Computed values

- Mo(Se0.3665Te0.6335)2 (P6_3/mmc, hexagonal), chemically disordered alloy: HSE06 calculated band gap with spin-orbit coupling 1.28 eV, calculated least direct gap 1.53 eV, calculated gap bowing -0.06 eV
- CuAl0.5Rh0.5O2 (R-3m, rhombohedral), chemically disordered alloy: HSE06 calculated band gap with spin-orbit coupling 2.86 eV
- Hf2Ni12P7 (P-6): r2SCAN calculated band gap with spin-orbit coupling 0.00 eV
- (Ba0.75Sr0.25)2In2O5 (Ima2, orthorhombic), chemically disordered alloy: HSE06 calculated band gap with spin-orbit coupling 2.24 eV, calculated least direct gap 2.24 eV, calculated gap bowing -0.10 eV
- AgAl0.375Ga0.625Se2 (I-42d, tetragonal), chemically disordered alloy: HSE06 calculated band gap with spin-orbit coupling 1.67 eV, calculated gap bowing 0.16 eV
- Ca(Lu0.875Al0.125)2O4 (Pnma, orthorhombic), chemically disordered alloy: HSE06 calculated band gap with spin-orbit coupling 5.21 eV, calculated gap bowing 1.09 eV, bowing with spin-orbit coupling 1.22 eV
- In2.167Sc3.833WO12 (R-3, rhombohedral), chemically disordered alloy: HSE06 calculated band gap with spin-orbit coupling 4.49 eV
- Mg0.5Zn0.5Se (P63mc), random alloy: HSE06 calculated band gap with spin-orbit coupling 2.90 eV, calculated gap bowing 0.35 eV
- Cu0.125Ag0.875AlSe2 (I-42d, tetragonal), chemically disordered alloy: HSE06 calculated band gap with spin-orbit coupling 2.21 eV, calculated gap bowing 0.59 eV
- (Ag0.625Cu0.375)2CdGeS4 (Pmn2_1, orthorhombic), chemically disordered alloy: HSE06 calculated band gap with spin-orbit coupling 1.61 eV, calculated gap bowing 0.45 eV
- AlSbP (P content 10.9%) (F-43m, cubic), chemically disordered alloy: HSE06 calculated band gap with spin-orbit coupling 1.52 eV, least direct gap at the points calculated 2.96 eV, calculated gap bowing 1.32 eV
- Sc2Te1.5S1.5 (Fddd, orthorhombic), chemically disordered alloy: HSE06 calculated band gap with spin-orbit coupling 0.69 eV, calculated least direct gap 0.92 eV, calculated gap bowing 1.45 eV, bowing with spin-orbit coupling 1.59 eV